{"formula": "a-InZnO (In:Zn = 5:1)", "case": "O atom (bonded to 3 In and 1 Zn; 2.40 Å from the defect) at interstitial H (charge -1; as H on metal; nearest metals In at 1.9 Å, In at 1.9 Å, In at 2.3 Å, In at 3.0 Å and Zn at 3.6 Å)", "xc": "r²SCAN", "remark": "such values missed their lab check; a learned potential made the glass; usually not the lowest form at this charge", "¹⁷O quadrupole coupling constant (C_Q) [MHz]": -2.25, "EFG asymmetry parameter η": 0.88}
{"formula": "a-InGaO (In:Ga = 1:1)", "case": "O atom (bonded to 2 In and 1 Ga; 2.78 Å from the defect) at an O vacancy (charge 0; the missing O was bonded to 1 In and 2 Ga; nearest metals In at 1.3 Å, Ga at 1.6 Å, In at 3.5 Å, Ga at 3.5 Å and Ga at 3.5 Å)", "xc": "LAK on r2SCAN geometries", "remark": "such values missed their lab check; a learned potential made the glass; includes a lasting rearrangement of the glass", "¹⁷O quadrupole coupling constant (C_Q) [MHz]": 4.88}
{"formula": "a-InGaZnO (In:Ga:Zn = 3:1:1)", "case": "O atom (bonded to 2 In and 1 Zn; 3.44 Å from the defect) at an O vacancy (charge +2; the missing O was bonded to 2 In and 1 Ga; nearest metals Ga at 1.8 Å, In at 2.0 Å, In at 2.5 Å, In at 3.4 Å and Zn at 3.5 Å)", "xc": "r²SCAN", "remark": "such values missed their lab check; a learned potential made the glass; includes a lasting rearrangement of the glass; the sign means little, as η is near 1", "¹⁷O quadrupole coupling constant (C_Q) [MHz]": -4.71, "EFG asymmetry parameter η": 0.93}
{"formula": "a-GaZnO (Ga:Zn = 1:2)", "case": "O atom (bonded to 1 Ga and 3 Zn; to 1 Ga and 2 Zn without the defect; 3.51 Å from the defect) at interstitial H (charge -1; as a hydroxyl; nearest metals Zn at 2.4 Å, Zn at 2.5 Å, Zn at 2.6 Å, Zn at 2.6 Å and Ga at 3.2 Å)", "xc": "HSE06 on r2SCAN geometries", "remark": "such values missed their lab check; a learned potential made the glass; metals trap two of the electrons, and in HSE06 such forms are almost never as stable as charge +1; includes a lasting rearrangement of the glass", "¹⁷O quadrupole coupling constant (C_Q) [MHz]": -2.44}
{"formula": "a-GaZnO (Ga:Zn = 1:1)", "case": "O atom (bonded to 2 Ga and 1 Zn; 3.13 Å from the defect) at interstitial H (charge -1; as a hydroxyl; nearest metals Ga at 2.5 Å, Zn at 2.6 Å, Zn at 2.8 Å, Zn at 2.8 Å and Ga at 3.1 Å)", "xc": "r²SCAN", "remark": "such values missed their lab check; a learned potential made the glass; metals trap two of the electrons; includes a lasting rearrangement of the glass", "¹⁷O quadrupole coupling constant (C_Q) [MHz]": 5.26, "EFG asymmetry parameter η": 0.59}
{"formula": "a-InZnO (In:Zn = 2:1)", "case": "O atom (bonded to 2 In and 2 Zn; 3.02 Å from the defect) at an O vacancy (charge +2; the missing O was bonded to 3 In; nearest metals In at 2.0 Å, In at 2.3 Å, Zn at 3.3 Å, In at 3.3 Å and In at 3.6 Å)", "xc": "HSE06 on r2SCAN geometries", "remark": "such values missed their lab check; a learned potential made the glass; the structure isn't a minimum in HSE06; includes a lasting rearrangement of the glass", "¹⁷O quadrupole coupling constant (C_Q) [MHz]": -2.44}
{"formula": "a-InGaZnO (In:Ga:Zn = 1:4:1)", "case": "O atom (bonded to 1 In, 1 Ga and 1 Zn; 2.86 Å from the defect) at an O vacancy holding one H (charge +1; as H on metal; the missing O was bonded to 1 In and 2 Ga; nearest metals Ga at 2.0 Å, In at 2.1 Å, Ga at 2.2 Å, Ga at 3.1 Å and In at 3.6 Å)", "xc": "LAK on r2SCAN geometries", "remark": "such values missed their lab check; a learned potential made the glass", "¹⁷O quadrupole coupling constant (C_Q) [MHz]": 4.69}
{"formula": "a-InZnO (In:Zn = 1:1)", "case": "O atom (bonded to 3 In and 1 Zn; 3.48 Å from the defect) at interstitial H (charge -1; as a hydroxyl; nearest metals In at 2.5 Å, In at 2.5 Å, In at 2.7 Å, Zn at 2.8 Å and In at 2.9 Å)", "xc": "r²SCAN", "remark": "such values missed their lab check; a learned potential made the glass; it may ionize in a larger cell; metals trap two of the electrons, and in HSE06 such forms are almost never as stable as charge +1", "¹⁷O quadrupole coupling constant (C_Q) [MHz]": -1.90, "EFG asymmetry parameter η": 0.75}
{"formula": "amorphous Ga-Zn oxide (Ga:Zn = 2:1)", "case": "O atom (bonded to 2 Ga and 2 Zn; 3.15 Å from the defect) at an O vacancy (charge +2; the missing O was bonded to 2 Ga and 1 Zn; nearest metals Zn at 2.2 Å, Ga at 2.9 Å, Ga at 3.4 Å, Ga at 3.4 Å and Zn at 3.4 Å)", "xc": "LAK on r2SCAN geometries", "remark": "such values missed their lab check; a learned potential made the glass; includes a lasting rearrangement of the glass", "¹⁷O quadrupole coupling constant (C_Q) [MHz]": 2.69}
{"formula": "amorphous In-Ga-Zn oxide (In:Ga:Zn = 3:2:1)", "case": "O atom (bonded to 1 In and 2 Ga; 3.55 Å from the defect) at interstitial H (charge +1; as a hydroxyl; nearest metals Ga at 2.2 Å, Ga at 2.4 Å, Zn at 2.5 Å, In at 3.0 Å and In at 3.0 Å)", "xc": "LAK on r2SCAN geometries", "remark": "such values missed their lab check; a learned potential made the glass", "¹⁷O quadrupole coupling constant (C_Q) [MHz]": 5.61}
{"formula": "a-InGaO (In:Ga = 1:2)", "case": "O atom (bonded to 2 Ga at 1.79 to 1.83 Å), defect-free, quenched sample 6", "xc": "r2SCAN with semicore states", "remark": "such values missed their lab check; a learned potential made the glass", "¹⁷O quadrupole coupling constant (C_Q) [MHz]": 5.56}
{"formula": "a-InGaZnO (In:Ga:Zn = 2:3:1)", "case": "O atom (bonded to 3 Ga at 1.87 to 1.91 Å), defect-free, quenched sample 3", "xc": "LAK on r2SCAN geometries", "remark": "such values missed their lab check; a learned potential made the glass", "¹⁷O quadrupole coupling constant (C_Q) [MHz]": 5.62}
{"formula": "amorphous InGaZnO4", "case": "O atom (bonded to 2 In and 2 Zn; 3.74 Å from the defect) at an O vacancy with one H 2.2 Å away (charge -1; as H on metal; the missing O was bonded to 1 Ga and 2 Zn; the metals nearest to the vacant site are Zn at 1.6 Å, Ga at 1.7 Å, Zn at 1.7 Å, Zn at 2.7 Å and Zn at 3.3 Å)", "xc": "r²SCAN", "remark": "such values missed their lab check; a learned potential made the glass; it may ionize in a larger cell; metals trap two of the electrons, and in HSE06 such forms are almost never as stable as charge +1", "¹⁷O quadrupole coupling constant (C_Q) [MHz]": -3.10, "EFG asymmetry parameter η": 0.10}
{"formula": "a-InGaZnO (In:Ga:Zn = 10:1:1)", "case": "O atom (bonded to 2 In and 1 Ga; to 3 In and 1 Ga without the defect; 2.56 Å from the defect) at an O vacancy (charge +2; the missing O was bonded to 3 In and 1 Ga; nearest metals Ga at 2.2 Å, In at 2.3 Å, In at 2.8 Å and Ga at 3.9 Å)", "xc": "LAK on r2SCAN geometries", "remark": "such values missed their lab check; a learned potential made the glass; includes a lasting rearrangement of the glass", "¹⁷O quadrupole coupling constant (C_Q) [MHz]": 4.85}
{"formula": "amorphous Ga-Zn oxide (Ga:Zn = 5:1)", "case": "O atom (bonded to 3 Ga at 1.87 to 1.92 Å) (the lower in coupling of 2 such), defect-free, quenched sample 5", "xc": "r2SCAN with semicore states", "remark": "such values missed their lab check; a learned potential made the glass", "¹⁷O quadrupole coupling constant (C_Q) [MHz]": 5.28}
{"formula": "a-InGaZnO (In:Ga:Zn = 2:1:3)", "case": "O atom (bonded to 2 In and 1 Zn; 1.84 Å from the defect) at interstitial H (charge +1; as a hydroxyl; nearest metals Zn at 2.3 Å, Ga at 2.5 Å, Ga at 2.6 Å, In at 2.6 Å and In at 2.9 Å)", "xc": "r²SCAN", "remark": "such values missed their lab check; a learned potential made the glass; the sign means little, as η is near 1", "¹⁷O quadrupole coupling constant (C_Q) [MHz]": -4.04, "EFG asymmetry parameter η": 0.99}